At the RPBE//r2SCAN+rVV10 level, the etch step (*O)3Si(OH) + H2O(g) + H2O(g) → (*O)2Si(OH)2 + *OH + H2O(g) (H2O breaking the Si-O back bond, with a second H2O as the proton's relay) on α-quartz SiO2(10-10) surface with 7.6 vicinal Si-OH groups per nm² (computational cell spanning 1.31 nm² in the surface plane) (remark: not checked against measurements) shows a co-adsorption energy of both molecules before reaction (negative if bound) of -0.48 eV, a reaction energy (from the separated reactants to the separated products) of 2.58 eV, a reaction energy (from the separated reactants to the separated products, at the best site found) of 0.32 eV and a reaction energy (from the separated reactants to the adsorbed products, before desorption) of 2.19 eV. At the rev-vdW-DF2//r2SCAN+rVV10 level, the etch step (*N)Si(OH)3 + H2O(g) + H2O(g) → *NH + H2O(g) + Si(OH)4(g) (H2O breaking the last Si-N back bond, with a second H2O as the proton's relay; once the site has reacted with 2 H2O) on β-Si3N4(0001) surface with 6.0 NH2 groups and 6.0 NH groups per nm² (computational cell spanning 1.50 nm² in the surface plane) (remark: not checked against measurements) shows a co-adsorption energy of both molecules before reaction (negative if bound) of -1.21 eV, a reaction energy (from the separated reactants to the separated products) of -0.03 eV, a reaction energy (from the separated reactants to the adsorbed products, before desorption) of -1.46 eV and a desorption energy of both gaseous products of 1.42 eV.